DFT results

With r²SCAN+rVV10//rev-vdW-DF2, we obtain for the reaction Hacac* → acac* + H* on Co/Si-terminated CoSi(100) (Hacac: acetylacetone (enol), acac: acetylacetonate) (remark: the same calculation in rev-vdW-DF2 missed its lab check; the slab's lower magnetic state isn't used) an activation barrier from the adsorbed reactant of 0.69 eV and an energy of the transition state relative to the gas-phase reactant of -1.17 eV. Calculations on an O atom (bonded to 1 Ga and 3 Zn at 1.83 to 2.07 Å) in amorphous ternary oxide containing gallium and zinc in a mole ratio of 1 to 1 (sample 1, generated by quenching, no defect introduced) with HSE06 on r²SCAN geometries (remark: such values missed their lab check; a learned potential made the glass) yield a quadrupole coupling C_Q of ¹⁷O of 2.82 MHz. With DFT-r2SCAN, we obtain for nitrogen incorporated in place of oxygen in an amorphous oxide of In, Ga and Zn in the atomic ratio 2:1:3 (in the 0 charge state, N bonding to Zn, Zn and In at 1.88, 2.00 and 2.17 Å, respectively) (remark: a learned potential made the glass) a Bader charge of that N of -1.13 e. Calculations on RhCl on Rh(211) with optB88-vdW//rev-vdW-DF2 (remark: the same calculation in rev-vdW-DF2 missed its lab check) yield a formation energy (against Rh(s), HCl(g) and H2(g)) of -1.20 eV.